crystal & symmetry & theory & total magnetic moment per atom [μB per atom] \\
\hline
Lu2Pt & Pnma & DFT-r2SCAN & 0.0 \\
TlCuSe2 & No. 122 & DFT-r2SCAN & 0.0 \\
Yb2CdSb2 & No. 36 & r²SCAN+rVV10 & 0.0 \\
LaMg2Ag2 & No. 139 & DFT-r2SCAN & 0.0 \\
LiCuNb2O6 & No. 146 & r²SCAN+rVV10 & 0.0 \\
dipotassium hexafluorotitanate (K2TiF6) & No. 164 & r²SCAN+rVV10 & 0.0 \\
SrHgTl2 & No. 123 & DFT-r2SCAN & 0.0 \\
BaSnI & R-3m & r²SCAN+rVV10 & 0.0 \\
Li5CuI6 & No. 157 & r²SCAN+D4 & 0.0 \\
Li2CaPH & No. 123 & DFT-r2SCAN & 0.0 \\
Cs2PbF6 & No. 164 & DFT-HSE06 & 0.0 \\
HfNb4Mo & No. 164 & DFT-r2SCAN & 0.0 \\